HfTaN3 in C2/m / r2SCAN / ΔE_f: -1.50 eV/atom
BaCu2S3Sr in No. 19 / r2SCAN / ΔE_f: -1.47 eV/atom
Se5Ta in No. 4, non-spin-polarized / r2SCAN+rVV10 / ΔE_f: -0.42 eV/atom
BiO4Os in No. 15 / r2SCAN / ΔE_f: -1.24 eV/atom
F8GeHf in No. 15 / r2SCAN+rVV10 / ΔE_f: -3.28 eV/atom
Al4CoFe in No. 123 / r2SCAN / ΔE_f: -0.33 eV/atom
InSi in No. 36 / r2SCAN / ΔE_f: 0.02 eV/atom
SrNbVO6 in P212121 / r2SCAN+rVV10 / ΔE_f: -3.00 eV/atom
BaCo2N2Sn in No. 1 / r2SCAN / ΔE_f: -0.16 eV/atom
CrI2OV in No. 131 / r2SCAN / ΔE_f: -1.14 eV/atom
Ga5C in P-6m2 / r2SCAN / ΔE_f: 0.33 eV/atom
C2STi5 in No. 186 / r2SCAN / ΔE_f: -0.94 eV/atom
BeCo3W2 in No. 194 / r2SCAN / ΔE_f: 0.00 eV/atom
Ba2Cu2Se3 in No. 11 / r2SCAN / ΔE_f: -1.39 eV/atom
Ni5Zn in No. 59 / r2SCAN / ΔE_f: -0.04 eV/atom
Cu11O16V4 in No. 115 / r2SCAN / ΔE_f: -1.40 eV/atom
Fe12N3Pd4 in No. 229 / r2SCAN / ΔE_f: -0.10 eV/atom
SbSe2 in No. 12 / r2SCAN+rVV10 / ΔE_f: -0.22 eV/atom
KLaNiN2 in P2/m / r2SCAN / ΔE_f: -0.64 eV/atom
RaAu2SnS4 in Pban / r2SCAN / ΔE_f: -0.85 eV/atom
Al10Co3Fe7 in No. 10 / r2SCAN / ΔE_f: -0.29 eV/atom
O5Sr2Y2 in No. 58 / r2SCAN / ΔE_f: -3.46 eV/atom
Ru2IrO5 in Pmn21 / r2SCAN / ΔE_f: -1.02 eV/atom
Cs2BaMn4P4 in I4/mmm / r2SCAN+rVV10 / ΔE_f: -0.85 eV/atom
AlP2Sc in No. 156 / r2SCAN+rVV10 / ΔE_f: -1.19 eV/atom
W2Ge in Cmcm / r2SCAN / ΔE_f: 0.25 eV/atom
Ge3MoN3 in No. 2, non-spin-polarized / r2SCAN / ΔE_f: -0.19 eV/atom
N2WZr in No. 62 / r2SCAN / ΔE_f: -1.19 eV/atom
OTi in No. 221 / r2SCAN+U / ΔE_f: -2.48 eV/atom; vs lab value: OTi (phase not stated): formation enthalpy = -518.4 kJ/mol (298 K)
LT-GePtTi / r2SCAN / ΔE_f: -0.98 eV/atom
O6Sc2SiSr in No. 62 / r2SCAN / ΔE_f: -3.51 eV/atom
AuCoCu2GeRe in No. 156 / r2SCAN / ΔE_f: 0.27 eV/atom